Calculated properties

r2SCAN+rVV10 gives TlLuS₂ [No. 194] an energy spacing of the two uppermost valence bands of 0.86 eV.
r2SCAN+rVV10 predicts that RaGa₂Br₆ [No. 146] has an energy spacing of the two uppermost valence bands of 0.96 eV.
r2SCAN+rVV10 predicts that Rb₂ZrTe₃ [No. 14] has an energy spacing of the two uppermost valence bands of 0.00 eV.
r²SCAN gives Ca₂AuAs [No. 225] an energy spacing of the two uppermost valence bands of 1.37 eV.